First-principles data

In experiments on GeTe (R3m), the hole mass is 0.3 m_e (2e+20 carriers per cm³, density-of-states). Calculations on γ-GeTe [Pnma] with r2SCAN+rVV10 yield a hole eff. mass (b direction) of 0.036 m_0, an effective hole mass along the crystallographic c axis of 0.11 m_0 and an effective hole mass parallel to a of 0.16 m_0. Calculations on Zr2NiAs [Amm2] with r²SCAN yield an ε_2 at 0.5 eV excluding the intraband (Drude) term of 34, an ε_2 at 0.75 eV excluding the intraband (Drude) term of 44, an ε_2 at 1 eV excluding the intraband (Drude) term of 29, an ε_2 at 1.25 eV excluding the intraband (Drude) term of 20, an ε_2 at 1.5 eV excluding the intraband (Drude) term of 20 and an ε_2 at 2 eV excluding the intraband (Drude) term of 23. Calculations on the potassium copper thorium selenide K2Cu2ThSe4 [C2/m, #12] with HSE06 yield a theoretical smallest direct band-gap energy E_g,dir of 1.55 eV, a theoretical SOC-corrected band gap of 1.54 eV and a theoretical spin-orbit-corrected direct band-gap energy of 1.54 eV. With r²SCAN, we obtain for the magnesium protactinium plutonium oxide Mg2PaPuO8 [Cmmm, #65] a Pa 6d electron count per atom (filled states) of 1.5, a DOS-weighted average of E − E_VBM over occupied Pa 6d states of -3.44 eV, a Pa 5f electron count per atom (filled states) of 1.6, a DOS-weighted average of E − E_VBM over occupied Pa 5f states of -1.90 eV, a Pu 6d electron count per atom (filled states) of 1.6 and a DOS-weighted average of E − E_VBM over occupied Pu 6d states of -4.09 eV.